{"compound": "TiNbMo4", "space_group": "Cmmm", "method": "DFT (PBEsol)", "lowest optical phonon frequency at Γ (imaginary shown as negative) [cm⁻¹]": 192.0}